Computed values

crystal  symmetry  method  result  experimental value
BaMgAg4In2  R-3m, no. 166  DFT-r2SCAN  unscreened plasma energy of free electrons 5.11 eV; least unscreened plasma energy over polarisations 3.05 eV; lowest plasmon 7.74 eV; plasmonic quality −ε1/ε2 at 633 nm 0.78; sunlight absorbed by an opaque piece 31 %; daylight through a 10 nm film 33 %  -
La2N2Se  C2/c, no. 15  r2SCAN shifted to the HSE06 gap  calculated onset above band gap 0.27 eV; onset of direct absorption at 10 per μm 2.81 eV; direct absorption at 589 nm 1.3 per μm; efficiency of an ideal solar cell 0.5 μm thick by direct absorption 22.7 %  -
Li2BaZrF8  I-4  DFT-r2SCAN  energy above hull 51 meV/atom; cohesive energy 5.29 eV/atom; density 4.17 g/cm³  -
AlPO4  I-4, no. 82  DFT-HSE06  calculated least direct gap 7.64 eV; calculated band gap with spin-orbit coupling 7.64 eV  AlPO4 (phase not stated): optical gap 8.1 eV
RbAmCl6  C2/m, no. 12  r2SCAN+rVV10  volume 29.8 Å³ per atom  -
SnSbO4  I41md  DFT-HSE06  calculated band gap with spin-orbit coupling 0.00 eV  -
MnRhZn2  Fm-3m, no. 225  DFT-r2SCAN  plasma frequency 4.48 eV; rms Fermi velocity 6.03 ×10⁵ m/s; resistivity times mean free path 15.5 ×10⁻¹⁶ Ω m²  -
Ac2MgGeO6  P4/mmm, no. 123  r2SCAN shifted to the HSE06 gap  refractive index at 589 nm (across c) 2.04; refractive index at 589 nm (along c) 2.03  -
InVCl4  C2/c  DFT-HSE06  calculated least direct gap 1.69 eV  -
ordered Hf0.5Zr0.5TaSi  I4mm, no. 107  DFT-r2SCAN  formation energy -0.73 eV per atom  -
BaCuUS4  P21/m  DFT-r2SCAN  nearest neighbours (Cu–S) 2.24 Å; nearest neighbours (U–S) 2.70 Å; nearest neighbours (Ba–S) 3.10 Å  -
LaY3  Cmcm, no. 63  DFT-r2SCAN  electrons outside the atoms per formula unit 0.19  -
Hf3VIr12  P4/mmm, no. 123  DFT-r2SCAN  field gradient Vzz (V) -0.34 ×10²¹ V/m²; field gradient's asymmetry (V) 0.00; quadrupole coupling size (V) 0.430 MHz; highest NQR line (V) 0.092 MHz  -
ordered RbPbAs0.5P0.5  P3m1, no. 156  r2SCAN+rVV10  volume 33.7 Å³ per atom  -
KCl2  C2/m  DFT-HSE06  calculated least direct gap 3.72 eV; calculated band gap with spin-orbit coupling 3.71 eV  -
spinel MgRh2O4  Fd-3m  DFT-r2SCAN  bulk over shear modulus 3.26; longitudinal sound speed 6.51 km/s; transverse sound speed 3.04 km/s; mean sound speed 3.42 km/s; Debye temperature 455 K; minimum lattice thermal conductivity 1.4 W/(m K)  -